Computed values

Within harmonic transition-state theory on r²SCAN+rVV10//rev-vdW-DF2, the reaction AlH3(N(CH3)3)* → AlH2(N(CH3)3)* + H* on Al/Ni-terminated NiAl(110) precovered with 1.2 iPr-amd per nm² (1.64 nm² cell, iPr-amd: N,N'-diisopropylacetamidinate) (remark: the same calculation in rev-vdW-DF2 missed its lab check on clean surfaces' barriers; may be too fast, as any rise to the separated fragments isn't counted) is found to have a log10 of the forward rate constant in s⁻¹ (200 °C) of 12.0, a log10 of the forward rate constant in s⁻¹ (300 °C) of 12.2, a log10 of the forward rate constant in s⁻¹ (400 °C) of 12.3 and a log10 of the reaction probability per collision from the gas (300 °C, if the layer doesn't block it) of 0.0.
the reaction Ru(CO)5* → Ru(CO)4* + CO* on Al-terminated RuAl(100) precovered with 14.9 Al per nm² (1.61 nm² cell) was studied in harmonic transition-state theory on r²SCAN+rVV10//rev-vdW-DF2 (remark: the same calculation in rev-vdW-DF2 missed its lab check on clean surfaces' barriers; an adsorbed state may be short-lived; the surface itself rearranges; the layer is metastable; may be too fast, as any rise to the separated fragments isn't counted; further bonds break past the saddle), where its log10 of the forward rate constant in s⁻¹ (200 °C) equals 10.6, its log10 of the forward rate constant in s⁻¹ (300 °C) equals 11.0 and its log10 of the forward rate constant in s⁻¹ (400 °C) equals 11.2.
Within harmonic transition-state theory on rev-vdW-DF2, AlH(CH₃)₂Cl_ads + Cu_ads → Al(CH₃)₂Cl_ads + CuH_ads on the η2-CuAl(001) surface (axes b < c < a) terminated by both Al and Cu (remark: this method missed its lab check on barriers; the saddle is only one stage's, and another may be higher; DFT didn't follow the whole path) is found to have a log10 of the forward rate constant in s⁻¹ (200 °C, per site at unit coverages) of 7.3, a log10 of the forward rate constant in s⁻¹ (300 °C, per site at unit coverages) of 8.2, a log10 of the forward rate constant in s⁻¹ (400 °C, per site at unit coverages) of 8.8 and a log10 of the backward rate constant in s⁻¹ (300 °C, per site at unit coverages) of 4.8.
Within harmonic transition-state theory on rev-vdW-DF2, the reaction Al(CH3)2ClI* → Al(CH3)2I* + Cl* on Al-terminated D023-ZrAl3(110) (remark: this method missed its lab check on barriers) is found to have a log10 of the forward rate constant in s⁻¹ (200 °C) of 6.9, a log10 of the forward rate constant in s⁻¹ (300 °C) of 7.9, a log10 of the forward rate constant in s⁻¹ (400 °C) of 8.7 and a log10 of the backward rate constant in s⁻¹ (300 °C, per site at unit coverages) of 5.7.